Task: estimate the PBE0-D3(BJ) result for the gas-phase reaction AlCl2(NEtMe) → AlCl(NEtMe) + Cl (remark: not checked against measurements).
Answer: bond dissociation enthalpy at 298 K 481.1 kJ/mol and reaction entropy at 298 K and 1 bar 130 J/(mol K)

Task: estimate the harmonic transition-state theory on r2SCAN+rVV10//rev-vdW-DF2 result for CH3CO* + O* → CH2CO* + OH* on Ir(111) (remark: the same calculation in rev-vdW-DF2 missed its lab check on barriers; the barrier may be too low, as DFT didn't follow the whole path).
Answer: log10 of the forward rate constant in s⁻¹ (200 °C, per site at unit coverages) -0.8, log10 of the forward rate constant in s⁻¹ (300 °C, per site at unit coverages) 1.4, log10 of the forward rate constant in s⁻¹ (400 °C, per site at unit coverages) 2.9 and log10 of the backward rate constant in s⁻¹ (300 °C, per site at unit coverages) 5.7

Task: estimate the ωB97M-V/SMD//B3LYP-D4 result for the wet-chemical oxidation of the Si-C bond in a SiOCH low-k dielectric (SiF3-CH3 cluster) by aqueous H2SO5 (+3 explicit H2O, [preassociated etchant] = 1 M, stepwise oxidation) (remark: this method missed its lab check; B3LYP-D4 and ωB97M-V disagree, so the saddle may be misplaced; probably too high, as this functional overestimates saddles with a long O-O bond).
Answer: Gibbs energy barrier at 25 °C (largest rise from the reactants or any minimum reached first) 158.6 kJ/mol and log10 of the Eyring rate per bond in s⁻¹ (25 °C, 1 mol/L of preassociated etchant) -15.0

Q: What does r2SCAN with semicore states give for a Zn atom (bonded to 4 O at 1.95 to 2.07 Å) in low-density a-InGaZnO4 model with ρ = 5.24 g·cm⁻³ (pristine, quenched model 1) (remark: such values missed their lab check; a learned potential made the glass; the sign means little, as η is near 1)?
A: The quadrupole coupling C_Q of ⁶⁷Zn is -17.0 MHz.

Task: estimate the r2SCAN+rVV10 result for the reaction GeCl2(g) + H* → GeHCl2* (insertion in a surface bond) at a surface Si atom on H-passivated Si(001)-2×1 (simulation box cross-sectional area: 2.36 nm2).
Answer: Ge-Si distance at the transition state (a bond that the reaction forms) 2.45 Å, Ge-H distance at the transition state (a bond that the reaction forms) 1.71 Å, Si-H distance at the transition state (a bond that the reaction breaks) 1.87 Å and lower bound on the transition state's imaginary frequency 249 cm-1

Task: estimate the r2SCAN meta-GGA result for F on O's site in amorphous In-Ga-Zn oxide (In:Ga:Zn = 1:4:1) (charge -1, as a fluoride ion, with two electrons trapped near it, with F bonded to In at 2.04 Å, Zn at 2.06 Å) (remark: a learned potential made the glass; the ion has left its site, so it's more like an interstitial near a neutral vacancy).
Answer: highest harmonic wavenumber of the defect's atoms, with the host held 498 cm-1 and Bader charge of that F -0.79 e

Q: What does r2SCAN ΔSCF on r2SCAN+rVV10 geometries give for a surface Ti atom (bonded to 8 Si, and to N of the adsorbate; level with the adsorbate-free surface's top heavy atom; one of 2 alike) beside intact adsorbed benzotriazole on clean C54-TiSi2(001) (coverage 0.64 × 10¹⁴ cm⁻²) (remark: its lab check passed, but had no case like this; the thin slab distorts; the surface is metastable, as it has a lower form; its calibration, in a metal, may not carry over)?
A: The core-level Ti 2p3/2 binding energy (from the Fermi level, calibrated to one measured line) is 453.97 eV.

Task: estimate the B3LYP-D4/C-PCM result for the second activated complex in the rupture of the Si–N bond of Si(OH)3–NHSi(OH)3 (a cluster mimicking silicon nitride) by OH⁻ in aqueous medium (3 further explicit waters, etchant at 1 mol/L, associative path; at this point: H transfer).
Answer: Si-N distance (bond to the leaving group) 1.933 Å and magnitude of the imaginary frequency 1071 cm-1